r2SCAN predicts that thallium(I) orthovanadate [P63mc, no. 186] has a total magnetic moment per atom of 0.0 μB per atom.
r²SCAN+U predicts that tetragonal O5PV2 has a heat of formation of -2.5 eV/atom.
r²SCAN+U gives FeLiNiO8V2 [Cm, no. 8] a heat of formation of -2.1 eV/atom.
r2SCAN gives rubidium chlorate [R3m, no. 160] a total magnetic moment per atom of 0.0 μB per atom.
PBE predicts that Cr5F14 [P4/m, no. 83] has a heat of formation of -2.6 eV/atom.
HSE06 gives Cl4LiTl [P-42c, no. 112] a mean atomic volume of 31 Å³/atom.
the learned potential PET-MAD, at its own relaxed structure and not DFT's predicts that CaSbZr [P4/nmm, no. 129] has a volume V from ML-potential-only geometry optimization of 26.67 Å³/atom, a MLIP formation energy of the MLIP-relaxed structure of -0.913 eV/atom and an energy above hull (E_hull) from relaxation with only a machine learning interatomic potential of 16 meV atom⁻¹.
r²SCAN+rVV10 gives Pt2Sb3Sc3Tc [Imm2, no. 44] a mean atomic volume of 21 Å³/atom.
r²SCAN+U predicts that F6FeMn [P21/c, no. 14] has a calculated minimum vertical gap between the valence and conduction bands of 2.14 eV.
r2SCAN gives Li2O2Zn [Cc, no. 9] a heat of formation of -1.8 eV/atom.
r²SCAN+rVV10 predicts that F6LiU [R-3, no. 148] has a heat of formation of -3.7 eV/atom.
r2SCAN gives MnFe2SiN4 [Pmn21] a heat of formation of -0.6 eV/atom.
r2SCAN gives dinickel silicide [I4/mmm, no. 139] a heat of formation of -0.4 eV/atom. In the lab, Ni2Si (anti-PbCl2 type, low-temperature form, Pnma) shows a formation enthalpy of -132 kJ/mol (298 K).
r²SCAN+rVV10 predicts that Mn3Ni6Tl [I4/mmm] has a largest site-resolved magnetic moment of 3.49 Bohr magnetons, a net magnetization of 0.00 T, an abs(P(EF)) of 0.0 % and an energetic preference for ferromagnetism over the lowest-lying alternative ordering of -114 meV per magnetic atom.
r2SCAN predicts that Mg3SbN [P63/mmc] has a crystal density of 4.06 g cm⁻³, a formation energy ΔEcp relative to the most competing phases of 41 meV atom⁻¹ and a cohesive energy (E_coh) of 3.21 eV/atom.
r2SCAN gives AlReTa2 [Fm-3m, no. 225] a mean atomic volume of 16 Å³/atom.